Simulation summary

Q: What does PBEsol give for the Σ3 (111)[1-10] symmetric tilt grain boundary in fcc Cu (pulled along its normal at 0 K with the lateral lattice held, 12-site bicrystal 2.5 Å across at its narrowest with boundaries 12 Å apart) (remark: not checked against measurements; too small to tell from the scatter between runs)?
A: The change in the ideal tensile strength from the perfect crystal's (that being pulled the same way in its smallest cell) is 0.2 %.

Task: estimate the r²SCAN result for the Σ3 (111)[1-10] symmetric tilt grain boundary in bcc Mo (pulled along its normal at 0 K with the lateral lattice held, 30-site bicrystal 4.5 Å across at its narrowest with boundaries 14 Å apart) (remark: not checked against measurements).
Answer: change in the ideal tensile strength from the perfect crystal's (that being pulled the same way in its smallest cell) -15.8 %

Q: What does PBEsol give for the (101)[010] symmetric tilt grain boundary in C11b WSi2 (pulled along its normal at 0 K with the lateral lattice held, 24-site bicrystal 3.2 Å across at its narrowest with boundaries 12 Å apart) (remark: not checked against measurements)?
A: The change in the ideal tensile strength from the perfect crystal's (that being pulled the same way in its smallest cell) is -11.9 %.